Simulation summary

According to r²SCAN molecular dynamics, the recoil ejection of C from the surface of diamond(111), with one H on each top C atom (out-of-plane outward kick to C, recoil energy 25.55 eV, surface bonds 4 C-C, 1.59 Å below the highest atom, 0.88 nm² cell, T 0 K, one MD run) has a magnetic moment within the C's atomic spheres (at 2.73 fs) of 0.00 μB, a magnetic moment within the C's atomic spheres (at 5.81 fs) of 0.42 μB, a magnetic moment within the C's atomic spheres (at 8.79 fs) of 0.41 μB, a magnetic moment within the C's atomic spheres (at 13.24 fs) of 0.03 μB, a magnetic moment within the C's atomic spheres (at 18.89 fs) of 0.17 μB and a magnetic moment within the C's atomic spheres (at 27.67 fs) of 0.96 μB.